Computed values

DFT-PBEsol predicts that ScInAlN3 in P3m1, No. 156 has an enthalpy of formation of -1.02 eV/atom.

DFT-PBEsol gives AlBN2 in R3m, No. 160 (+2% (0001) biaxial strain) a unit cell dimension a of 2.904 Å, a c of 13.93 Å, a ρ_calc of 3.223 g/cc, an average nearest-neighbor distance of 1.654 Å, a minimum first-shell coordination distance d_min of B of 1.517 Å and a longest B–neighbour distance in the first coordination sphere of 1.517 Å.

DFT (LDA) gives Zn3Al in R-3m (remark: doubtful) an average DOS within approximately ±0.2 eV of the Fermi level of 0.263 states/eV per atom and an average vF of 11.85 10⁵ m/s.

DFT-HSE06 gives CdHgZn2Se4 in P3m1 (at 6 GPa) a lowest zone-center optical phonon frequency (negative if imaginary) of 13.00 cm^-1.